Calculated properties

- Na2SnSTe2 (space group P3m1): PET-OMAD-S (machine-learned potential) ΔHf -0.55 eV per atom
- RbAlAsH (space group P3m1): PET-OMat-S (machine-learned potential) lowest ω_opt(Γ) (< 0 if imaginary) 76.11 1/cm
- Sr3CaTa2O9 (space group P-3m1): PBEsol electron effective mass m* 0.65 m0
- Mg2TiSe4 (space group Fd-3m), at 1.5 GPa: PBEsol+U V/N 22.8 Å³ per atom
- Lu3CuO6 (space group P-1): HSE06 V/N 12.3 Å³ per atom
- W2GaC (space group P6_3/mmc): HSE06 lowest ω_opt(Γ) (< 0 if imaginary) 60.01 1/cm
- Sc2SnTe4 (space group Cmmm): r2SCAN-L V/N 29.8 Å³ per atom
- LiGaSe2 (space group P-4m2): r2SCAN lowest ω_opt(Γ) (< 0 if imaginary) 80.75 1/cm
- ordered GaAs0.5Sb0.5 (space group P3m1): PET-OMAD-S (machine-learned potential) (remark: without LO-TO splitting) maximum zone-center phonon frequency (no LO-TO splitting) 244 1/cm
- ScTl2InCl6 (space group R3): PBEsol ΔHf -1.44 eV per atom
- RbAgS (space group P-6m2): MACE-MPA-0 (machine-learned potential) Hill shear modulus 16.89 GPa, isotropic Young's modulus in the Voigt–Reuss–Hill (VRH) scheme 43.12 GPa, C11 75.43 GPa, C12 38.22 GPa, C13 13.01 GPa, C33 38.16 GPa
- ordered MoSe0.5Te1.5 (space group Pm): rVV10 V/N 25.8 Å³ per atom